Calculated properties

1. La2RhAgAu (P21/m): r²SCAN resistivity times mean free path along worst axis 24.7 ×10⁻¹⁶ Ω m²
2. Al4La2Pd3Sc (P-4m2): r²SCAN resistivity times mean free path along worst axis 61.2 ×10⁻¹⁶ Ω m²
3. CuNi2Pd5 (I4/mmm): r²SCAN resistivity times mean free path along worst axis 13.1 ×10⁻¹⁶ Ω m²
4. BiIn2Mg2 (P4/mbm): r²SCAN+rVV10 resistivity times mean free path along worst axis 15.2 ×10⁻¹⁶ Ω m²
5. GeY2Zn (P21/m): r²SCAN resistivity times mean free path along worst axis 32.0 ×10⁻¹⁶ Ω m², spin polarisation of current 32 %
6. Sr2Pd2Pt (C2/c): r²SCAN resistivity times mean free path along worst axis 56.9 ×10⁻¹⁶ Ω m²
7. AgAu3 (Cmmm): r²SCAN resistivity times mean free path along worst axis 9.83 ×10⁻¹⁶ Ω m²
8. ZrNiGe (Pnma): r²SCAN resistivity times mean free path along worst axis 145 ×10⁻¹⁶ Ω m²
9. Ac3NiGa2O9 (P-3m1): r²SCAN+U resistivity times mean free path along worst axis 234 ×10⁻¹⁶ Ω m², spin polarisation of current 100 %
10. CaZn3Si (Imma): r²SCAN resistivity times mean free path along worst axis 21.8 ×10⁻¹⁶ Ω m²
11. Ga6MgZn (P4/mmm): r²SCAN resistivity times mean free path along worst axis 15.6 ×10⁻¹⁶ Ω m²
12. Ba2LaRh4Sb3 (P-4m2): r²SCAN resistivity times mean free path along worst axis 66.9 ×10⁻¹⁶ Ω m², spin polarisation of current 34 %
13. Au3Bi4 (C2/m): r²SCAN+rVV10 resistivity times mean free path along worst axis 15.6 ×10⁻¹⁶ Ω m²
14. AgPt3Si4Y2 (P-4m2): r²SCAN resistivity times mean free path along worst axis 21.8 ×10⁻¹⁶ Ω m²
15. 1T-Se2Ti: r²SCAN+rVV10 resistivity times mean free path along worst axis 270 ×10⁻¹⁶ Ω m²
16. Bi2Ge2Sc5 (Cmce): r²SCAN resistivity times mean free path along worst axis 80.4 ×10⁻¹⁶ Ω m²
17. NbSn2Ti3 (Cmmm): r²SCAN resistivity times mean free path along worst axis 23.9 ×10⁻¹⁶ Ω m², spin polarisation of current 28 %
18. Ni8SbSn2 (Immm): r²SCAN resistivity times mean free path along worst axis 16.2 ×10⁻¹⁶ Ω m²
19. In2LaZn (Cmcm): r²SCAN resistivity times mean free path along worst axis 26.6 ×10⁻¹⁶ Ω m²
20. Ag7CaZn5 (Imm2): r²SCAN resistivity times mean free path along worst axis 12.9 ×10⁻¹⁶ Ω m²
21. Ba3Pt4Al4 (Cmcm): r²SCAN resistivity times mean free path along worst axis 37.1 ×10⁻¹⁶ Ω m²
22. Al5FeNi4 (P4/mmm): r²SCAN resistivity times mean free path along worst axis 17.6 ×10⁻¹⁶ Ω m²
23. Ag5AlY6 (Cmmm): r²SCAN resistivity times mean free path along worst axis 22.0 ×10⁻¹⁶ Ω m²
24. B2GeRu5Ti2 (P4/mbm): r²SCAN resistivity times mean free path along worst axis 33.3 ×10⁻¹⁶ Ω m²